Computed values

Task: estimate the r²SCAN-D4//ωB97X-D3(BJ) result for the post-reaction complex for the gas-phase ligand metathesis MoOCl₃ + Zn(C₂H₅)₂ → MoO(C₂H₅)Cl₂ + Zn(C₂H₅)Cl (spin-1/2 state) (remark: not checked against measurements).
Answer: enthalpy relative to the separated reactants at 298 K -151.6 kJ mol⁻¹

Task: estimate the PW6B95-D3(BJ)//ωB97X-D3(BJ) result for the product complex for the gas-phase abstraction reaction VOCl₃ + CH₃ → VOCl₂ + CH₃Cl (spin-1/2 state) (remark: not checked against measurements).
Answer: enthalpy relative to the separated reactants at 298 K -131.5 kJ mol⁻¹

Q: What does ωB97M-V//ωB97X-D3(BJ) give for the post-reaction complex for the gas-phase ligand metathesis TaH₃F₂ + SiH₄ → TaH₄F + SiH₃F (singlet state) (remark: not checked against measurements)?
A: The enthalpy relative to the separated reactants at 298 K is 41.9 kJ mol⁻¹.

Q: What does PBE0-D3(BJ)//ωB97X-D3(BJ) give for the reactant complex of the gas-phase protolysis Hf(OH)F3 + H2O → Hf(OH)2F2 + HF (singlet) (remark: not checked against measurements)?
A: The enthalpy relative to the separated reactants at 298 K is -63.2 kJ mol⁻¹.

Q: What does ωB97M-V//ωB97X-D3(BJ) give for an intermediate of the gas-phase reaction CoCp(CO)2 + SiF(OSiH3)3 → CoF(CO)2 + Si(OSiH3)3(cyclo[CHCHCHCHCH]) (singlet, with both the old and the new bonds; second reactant: a molecular model of a fluoride; surface modeled: silica) (remark: not checked against measurements)?
A: The enthalpy relative to the separated reactants at 298 K is 188.6 kJ mol⁻¹.

Task: estimate the ωB97M-V//ωB97X-D3(BJ) result for the reactant complex of the gas-phase ligand exchange Cu(hfac)(vtms) + BH3 → CuH(vtms) + BH2OC(CF3)(CHC(CF3)(O)) (singlet; hfac: hexafluoroacetylacetonate, vtms: vinyltrimethylsilane, SiC5H12) (remark: not checked against measurements).
Answer: enthalpy relative to the separated reactants at 298 K -53.7 kJ mol⁻¹

Q: What does r²SCAN-D4//ωB97X-D3(BJ) give for the reactant complex of the gas-phase protolysis Co(acac)2 + CH3OH → Co(CH3O)(acac) + Hacac (quartet; Hacac: acetylacetone (enol), acac: acetylacetonate) (remark: not checked against measurements)?
A: The enthalpy relative to the separated reactants at 298 K is -30.7 kJ mol⁻¹.

Q: What does r²SCAN-D4//ωB97X-D3(BJ) give for the reactant complex of the gas-phase ligand exchange RhCl3 + Al(N(CH3)2)3 → Rh(N(CH3)2)Cl2 + Al(N(CH3)2)2Cl (singlet state) (remark: not checked against measurements; a ground state's spin is unsure)?
A: The enthalpy relative to the separated reactants at 298 K is -150.7 kJ mol⁻¹.

Q: What does r²SCAN-D4//ωB97X-D3(BJ) (ωB97X-V for some structures) give for the product complex of the gas-phase ligand exchange NiH(tmeda)Cl + SiH4 → NiH2(tmeda) + SiH3Cl (triplet; tmeda: tetramethylethylenediamine) (remark: not checked against measurements; a ground state's spin is unsure)?
A: The enthalpy relative to the separated reactants at 298 K is 43.0 kJ mol⁻¹.

Q: What does r²SCAN-D4//ωB97X-D3(BJ) give for the initial complex formed between SiF(OH)₃ and H₂O in the gas phase before protolytic cleavage to Si(OH)₄ and HF (singlet state) (remark: not checked against measurements)?
A: The enthalpy relative to the separated reactants at 298 K is -32.3 kJ mol⁻¹.

Q: What does PBE0-D3(BJ)//ωB97X-D3(BJ) give for the reactant complex of the gas-phase abstraction Ir(MeCp)(chd) + F → Ir(cyclo[C(CH2)CHCHCHCH])(chd) + HF (doublet; chd: 1,3-cyclohexadiene) (remark: not checked against measurements)?
A: The enthalpy relative to the separated reactants at 298 K is -179.5 kJ mol⁻¹.

Task: estimate the PW6B95-D3(BJ)//ωB97X-D3(BJ) result for the initial complex formed between Ta(CH₃O)₂(OH)₃ and H₂O in the gas phase before protolytic cleavage to Ta(CH₃O)(OH)₄ and CH₃OH (singlet state) (remark: not checked against measurements).
Answer: enthalpy relative to the separated reactants at 298 K -38.0 kJ mol⁻¹

Q: What does r²SCAN-D4//ωB97X-D3(BJ) give for the initial complex formed between ScCl₂F and HF in the gas phase before protolytic cleavage to ScClF₂ and HCl (singlet state) (remark: not checked against measurements)?
A: The enthalpy relative to the separated reactants at 298 K is -81.9 kJ mol⁻¹.

Q: What does PW6B95-D3(BJ)//ωB97X-D3(BJ) give for an intermediate of the gas-phase ligand exchange Rh(hfac)(CO)2 + AlCl3 → RhCl(CO)2 + Al(hfac)Cl2 (singlet, with both the old and the new bonds; hfac: hexafluoroacetylacetonate) (remark: not checked against measurements)?
A: The enthalpy relative to the separated reactants at 298 K is -111.2 kJ mol⁻¹.

Q: What does PBE0-D3(BJ)//ωB97X-D3(BJ) give for the reactant complex of the gas-phase abstraction Rh(EtCp)(CO)2 + Cl → Rh(cyclo[C(CH2CH2)CHCHCHCH])(CO)2 + HCl (doublet) (remark: not checked against measurements)?
A: The enthalpy relative to the separated reactants at 298 K is -148.6 kJ mol⁻¹.

Q: What does r²SCAN-D4//ωB97X-D3(BJ) give for the initial complex formed between Pt(OH)Cl(CO)₂ and H₂O in the gas phase before protolytic cleavage to Pt(OH)₂(CO)₂ and HCl (singlet state) (remark: not checked against measurements)?
A: The enthalpy relative to the separated reactants at 298 K is -30.0 kJ mol⁻¹.

Q: What does PBE0-D3(BJ)//ωB97X-D3(BJ) give for the product complex of the gas-phase protolysis ScCl3 + HBr → ScBrCl2 + HCl (singlet) (remark: not checked against measurements)?
A: The enthalpy relative to the separated reactants at 298 K is -60.9 kJ mol⁻¹.

Q: What does PW6B95-D3(BJ)//ωB97X-D3(BJ) give for the reactant complex of the gas-phase abstraction Al(CH3CH(CH3)O)(CH3)2 + F → Al(CH3CH(CH2)O)(CH3)2 + HF (doublet) (remark: not checked against measurements)?
A: The enthalpy relative to the separated reactants at 298 K is -349.6 kJ mol⁻¹.

Task: estimate the PW6B95-D3(BJ)//ωB97X-D3(BJ) result for the product complex of the gas-phase ligand exchange WO2(CH3)Cl + Al(CH3)3 → WO2(CH3)2 + Al(CH3)2Cl (singlet) (remark: not checked against measurements).
Answer: enthalpy relative to the separated reactants at 298 K -172.9 kJ mol⁻¹

Task: estimate the PW6B95-D3(BJ)//ωB97X-D3(BJ) result for the product complex of the gas-phase protolysis Mo((CH3)3CN)2(N(CH3)2)2 + CH3OH → Mo((CH3)3CN)2(N(CH3)2)(CH3O) + HN(CH3)2 (singlet) (remark: not checked against measurements).
Answer: enthalpy relative to the separated reactants at 298 K -62.2 kJ mol⁻¹

Q: What does PBE0-D3(BJ)//ωB97X-D3(BJ) give for the reactant complex of the gas-phase ligand exchange SiBr(CH3)3 + Al(CH3)3 → Si(CH3)4 + Al(CH3)2Br (singlet) (remark: not checked against measurements)?
A: The enthalpy relative to the separated reactants at 298 K is -37.7 kJ mol⁻¹.

Task: estimate the PBE0-D3(BJ)//ωB97X-D3(BJ) result for the reactant complex of the gas-phase abstraction Co(acac)2 + OH → Co(CH3C(O)CHC(CH2)O)(acac) + H2O (quintet; acac: acetylacetonate) (remark: not checked against measurements).
Answer: enthalpy relative to the separated reactants at 298 K -55.4 kJ mol⁻¹

Task: estimate the ωB97M-V//ωB97X-D3(BJ) result for the reactant complex of the gas-phase oxidative addition TaHCp2 + SiH4 → TaH2(SiH3)Cp2 (triplet state) (remark: not checked against measurements; strong spin-orbit coupling is left out).
Answer: enthalpy relative to the separated reactants at 298 K -10.0 kJ mol⁻¹

Q: What does PW6B95-D3(BJ)//ωB97X-D3(BJ) give for an intermediate in the gas-phase ligand-exchange reaction TaH(CH₃)₂Cl₂ + AlH₃ → TaH₂(CH₃)Cl₂ + AlH₂(CH₃) (singlet state, after bond formation but before bond cleavage) (remark: not checked against measurements)?
A: The enthalpy relative to the separated reactants at 298 K is -100.5 kJ mol⁻¹.